Computed values

LAK on r²SCAN geometries predicts that an O atom (bonded to 1 In and 3 Zn; 3.71 Å from the defect) at interstitial H (charge -1; as a hydroxyl; nearest metals Zn at 2.3 Å, Zn at 2.5 Å, Zn at 2.6 Å, In at 2.7 Å and Zn at 3.0 Å) in indium zinc oxide (amorphous, 1 In per 3 Zn) (remark: such values missed their lab check; a learned potential made the glass; it may ionize in a larger cell; metals trap two of the electrons, and in HSE06 such forms are almost never as stable as charge +1) has a NQCC C_Q for ¹⁷O of -1.70 MHz.
r²SCAN with semicore states gives an O atom (bonded to 1 Ga and 2 Zn at 1.81 to 1.99 Å) in amorphous InGaZnO4 of low density (4.75 g/cm³) (defect-free, quenched sample 6) (remark: such values missed their lab check; a learned potential made the glass) a NQCC C_Q for ¹⁷O of 5.40 MHz.
r2SCAN meta-GGA predicts that an O atom (bonded to 2 In and 1 Ga; 2.97 Å from the defect) at interstitial H (charge -1; as H on metal; nearest metals Ga at 1.6 Å, In at 2.1 Å, Ga at 2.9 Å, Ga at 3.3 Å and Ga at 3.7 Å) in amorphous In-Ga-Zn oxide (In:Ga:Zn = 2:1:1) (remark: such values missed their lab check; a learned potential made the glass; usually not the lowest form at this charge; includes a lasting rearrangement of the glass) has a NQCC C_Q for ¹⁷O of 4.71 MHz and a quadrupolar asymmetry parameter ηQ of 0.80.
HSE06 on r²SCAN geometries gives an O atom (bonded to 3 In and 1 Zn; 2.66 Å from the defect) at an O vacancy (charge +2; the missing O was bonded to 1 In and 3 Zn; nearest metals Zn at 2.0 Å, In at 2.3 Å, Zn at 2.4 Å, Zn at 2.5 Å and In at 3.6 Å) in amorphous indium gallium zinc oxide with an atomic ratio of In:Ga:Zn = 5:1:6 (remark: such values missed their lab check; a learned potential made the glass) a NQCC C_Q for ¹⁷O of 1.87 MHz.
LAK on r²SCAN geometries gives an O atom (bonded to 2 In and 1 Ga; to 2 In and 2 Ga without the defect; 2.42 Å from the defect) at an O vacancy (charge 0; the missing O was bonded to 1 In and 2 Ga; nearest metals Ga at 1.3 Å, Ga at 1.6 Å, In at 2.2 Å, In at 3.4 Å and Ga at 3.4 Å) in amorphous In-Ga-Zn oxide (In:Ga:Zn = 1:4:1) (remark: such values missed their lab check; a learned potential made the glass) a NQCC C_Q for ¹⁷O of 3.75 MHz.
LAK on r²SCAN geometries gives an O atom (neighbours Ga at 1.83 Å (which has 4 O), Ga at 1.86 Å (4 O), Ga at 1.94 Å (3 O); 3.0 Å from the defect) at an O vacancy (charge 0; the missing O was bonded to 1 In and 2 Ga; nearest metals Ga at 1.6 Å, Ga at 1.7 Å, In at 2.2 Å, In at 3.3 Å and Ga at 3.5 Å) in indium gallium oxide (amorphous, 1 In per 2 Ga) (remark: such values missed their lab check; a learned potential made the glass) a NQCC C_Q for ¹⁷O of 5.63 MHz and a quadrupolar asymmetry parameter ηQ of 0.43.
HSE06 on r²SCAN geometries gives an O atom (bonded to 3 Ga; 3.30 Å from the defect) at an O vacancy holding one H (charge -1; as H on metal; the missing O was bonded to 3 Ga; nearest metals Ga at 1.3 Å, Ga at 1.6 Å, Ga at 2.6 Å, Ga at 3.5 Å and Ga at 3.5 Å) in amorphous Ga2O3 (remark: such values missed their lab check; a learned potential made the glass; metals trap two of the electrons, and in HSE06 such forms are almost never as stable as charge +1) a NQCC C_Q for ¹⁷O of 5.90 MHz.
LAK on r²SCAN geometries gives an O atom (bonded to 2 In, 1 Ga and 1 Zn; 2.77 Å from the defect) at an O vacancy holding two H (charge +2; as one H on metal and a hydroxyl; the missing O was bonded to 3 In; nearest metals In at 2.0 Å, In at 2.2 Å, In at 2.2 Å, Ga at 3.0 Å and Zn at 3.1 Å) in amorphous In-Ga-Zn oxide (In:Ga:Zn = 4:2:3) (remark: such values missed their lab check; a learned potential made the glass) a NQCC C_Q for ¹⁷O of -2.47 MHz.
LAK on r²SCAN geometries predicts that an O atom (bonded to 2 In and 2 Zn; 3.44 Å from the defect) at an O vacancy holding two H (charge 0; as two H on metals; the missing O was bonded to 3 In and 1 Zn; nearest metals In at 2.1 Å, In at 2.2 Å, Zn at 2.3 Å, In at 3.1 Å and In at 3.2 Å) in amorphous indium gallium zinc oxide with an atomic ratio of In:Ga:Zn = 10:1:1 (remark: such values missed their lab check; a learned potential made the glass) has a NQCC C_Q for ¹⁷O of 2.06 MHz.
r2SCAN meta-GGA predicts that an O atom (bonded to 3 In and 1 Zn; 3.72 Å from the defect) at interstitial H (charge +1; as a hydroxyl; nearest metals Ga at 2.4 Å, In at 2.6 Å, In at 2.7 Å, In at 2.8 Å and In at 3.1 Å) in amorphous indium gallium zinc oxide with an atomic ratio of In:Ga:Zn = 2:1:3 (remark: such values missed their lab check; a learned potential made the glass) has a NQCC C_Q for ¹⁷O of 2.08 MHz and a quadrupolar asymmetry parameter ηQ of 0.33.
HSE06 on r²SCAN geometries gives an O atom (neighbours In at 2.15 Å (which has 5 O), In at 2.16 Å (6 O), In at 2.31 Å (6 O), In at 2.37 Å (5 O); 2.53 Å from the defect) at interstitial H (charge -1; as H on metal; nearest metals In at 1.9 Å, In at 2.0 Å, In at 2.9 Å, In at 3.0 Å and In at 3.2 Å) in amorphous In2O3 (remark: such values missed their lab check; a learned potential made the glass; usually not the lowest form at this charge) a NQCC C_Q for ¹⁷O of 3.38 MHz and a quadrupolar asymmetry parameter ηQ of 0.28.
HSE06 on r²SCAN geometries predicts that an O atom (neighbours Ga at 1.90 Å (which has 5 O), Ga at 1.94 Å (4 O), Zn at 2.18 Å (4 O), In at 2.25 Å (5 O); 1.91 Å from the defect) at an O vacancy (charge +2; the missing O was bonded to 3 Ga; nearest metals Ga at 1.9 Å, Ga at 1.9 Å, Ga at 2.4 Å, Zn at 2.7 Å and Zn at 3.1 Å) in amorphous indium gallium zinc oxide with an atomic ratio of In:Ga:Zn = 1:3:2 (remark: such values missed their lab check; a learned potential made the glass) has a NQCC C_Q for ¹⁷O of 2.68 MHz and a quadrupolar asymmetry parameter ηQ of 0.50.
HSE06 on r²SCAN geometries predicts that an O atom (bonded to 4 Zn; 2.64 Å from the defect) at an O vacancy (charge +2; the missing O was bonded to 4 Zn; nearest metals Zn at 2.1 Å, Zn at 2.3 Å, Zn at 2.3 Å, Zn at 2.4 Å and Zn at 2.9 Å) in gallium zinc oxide (amorphous, 1 Ga per 5 Zn) (remark: such values missed their lab check; a learned potential made the glass) has a NQCC C_Q for ¹⁷O of 3.18 MHz.
LAK on r²SCAN geometries predicts that an O atom (bonded to 1 In and 2 Ga at 1.81 to 2.21 Å) in amorphous indium gallium zinc oxide with an atomic ratio of In:Ga:Zn = 3:1:2 (melt-quench model no. 4, without defects) (remark: such values missed their lab check; a learned potential made the glass) has a NQCC C_Q for ¹⁷O of 4.77 MHz.
LAK on r²SCAN geometries gives an O atom (bonded to 1 In and 3 Zn; 3.40 Å from the defect) at an O vacancy (charge +2; the missing O was bonded to 2 Ga and 2 Zn; nearest metals Zn at 2.4 Å, Ga at 2.4 Å, Zn at 2.5 Å, Ga at 3.0 Å and Zn at 3.1 Å) in amorphous indium gallium zinc oxide with an atomic ratio of In:Ga:Zn = 1:3:6 (remark: such values missed their lab check; a learned potential made the glass) a NQCC C_Q for ¹⁷O of 2.46 MHz.
LAK on r²SCAN geometries gives an O atom (bonded to 4 In; 3.64 Å from the defect) at an O vacancy holding one H (charge +1; as H on metal; the missing O was bonded to 2 In and 2 Zn; nearest metals Zn at 1.7 Å, In at 2.5 Å, In at 2.7 Å, Zn at 2.8 Å and Ga at 3.1 Å) in amorphous indium gallium zinc oxide with an atomic ratio of In:Ga:Zn = 5:1:3 (remark: such values missed their lab check; a learned potential made the glass; includes a lasting rearrangement of the glass; the sign means little, as η is near 1) a NQCC C_Q for ¹⁷O of 1.12 MHz.